Simulation summary

An In atom (neighbours O at 2.12, 2.18, 2.21, 2.25, 2.33 and 2.48 Å; nearest metal Zn at 3.14 Å; 4.6 Å from the defect) at an O vacancy (charge +1; the missing O was bonded to 3 In and 1 Zn; nearest metals In at 2.1 Å, In at 2.3 Å, In at 2.4 Å, Zn at 2.4 Å and Zn at 3.0 Å) in non-crystalline InGaZnO4 was studied in LAK on r2SCAN geometries (remark: a learned potential made the glass; it may ionize in a larger cell; this form is never the stable one in HSE06), where its local s spin magnetization inside the PAW sphere equals 0.008 electrons, its p contribution to the atom's net spin in its projector augmented-wave (PAW) sphere equals 0.004 electrons and its d component of the site-projected spin magnetisation (PAW sphere) equals 0.001 electrons.